triclinic BaSiTe3(100) in P-1, no. 2, 16.9 Å film by PBEsol+D3(BJ) => electron affinity χ 3.5 eV